First-principles data

TaC (tantalum(IV) carbide) in Fm-3m, self-supporting film (orientation (100), thickness 0.89 nm), 4-layer slab at 300 K, current in the [001] direction | PBEsol on rescaled r²SCAN geometries (remark: not checked against measurements) | Sharvin conductance per width GSh/W at a Fermi-level offset of -0.2 eV: 9.82 G₀/nm | Sharvin conductance per width GSh/W at a Fermi-level offset of -0.1 eV: 10.2 G₀/nm | Sharvin conductance per width GSh/W at a Fermi-level offset of +0.1 eV: 10.8 G₀/nm | Sharvin conductance per width GSh/W at a Fermi-level offset of +0.2 eV: 11.1 G₀/nm
NbAs (niobium monoarsenide) in I4_1md, self-supporting film (orientation (112), thickness 0.68 nm), 6-atomic-layer slab with inequivalent surfaces, ordered H overlayer adsorbed on the Nb-terminated top at a coverage of 3.2 atoms nm⁻², current in the [1-10] direction at 300 K | r2SCAN meta-GGA (remark: not checked against measurements; magnetic here, unlike the bulk, perhaps spuriously; functionals differ widely on its moments; gapped, so only thermal carriers conduct and the value is very unsure) | ballistic conductance normalised to width: 0.161 G₀/nm | ballistic conductance per unit area: 0.0183 ×10¹⁵ S/m² | per-area ballistic conductance ratio (G/A)/(G/A)_bulk: 0.326 | conductivity normalised by its bulk value at the same constant τ: 0.0768 | G↑/(G↑ + G↓) in the ballistic limit (↑ = majority spin): 81 % | ballistic conductance relative to the clean film along the same crystal direction: 0.697
Al2Sc in Fd-3m, self-supporting film (orientation (100), thickness 1.07 nm), 11 atomic layers, Al-terminated on both faces, 300 K, current along the more conductive in-plane <110> axis | PBEsol on rescaled r²SCAN geometries (remark: not checked against measurements) | Sharvin conductance per width GSh/W at a Fermi-level offset of -0.2 eV: 4.74 G₀/nm | Sharvin conductance per width GSh/W at a Fermi-level offset of -0.1 eV: 5.11 G₀/nm | Sharvin conductance per width GSh/W at a Fermi-level offset of +0.1 eV: 5.39 G₀/nm | Sharvin conductance per width GSh/W at a Fermi-level offset of +0.2 eV: 5.88 G₀/nm
Ti (titanium) in P6_3/mmc, self-supporting film (orientation (0001), thickness 2.32 nm), 10-layer slab at 300 K, current in the [1-100] direction | RPBE on rescaled r²SCAN geometries (remark: not checked against measurements; functionals differ widely on its moments) | Sharvin conductance per width GSh/W at a Fermi-level offset of -0.2 eV: 17.3 G₀/nm | Sharvin conductance per width GSh/W at a Fermi-level offset of -0.1 eV: 16.2 G₀/nm | Sharvin conductance per width GSh/W at a Fermi-level offset of +0.1 eV: 22.3 G₀/nm | Sharvin conductance per width GSh/W at a Fermi-level offset of +0.2 eV: 29.2 G₀/nm
Mo3Si (trimolybdenum silicide) in Pm-3n, self-supporting film (orientation (100), thickness 0.18 nm), 1 atomic layer, Mo/Si planes on both faces, 300 K, current along the in-plane ⟨100⟩ axis of higher conductance | r2SCAN meta-GGA (remark: not checked against measurements; partly reconstructed from the ideal cut; magnetic here, unlike the bulk, perhaps spuriously; functionals differ widely on its moments) | Sharvin conductance per width GSh/W at a Fermi-level offset of -0.2 eV: 2.11 G₀/nm | Sharvin conductance per width GSh/W at a Fermi-level offset of -0.1 eV: 0.610 G₀/nm | Sharvin conductance per width GSh/W at a Fermi-level offset of +0.1 eV: 0.698 G₀/nm | Sharvin conductance per width GSh/W at a Fermi-level offset of +0.2 eV: 2.85 G₀/nm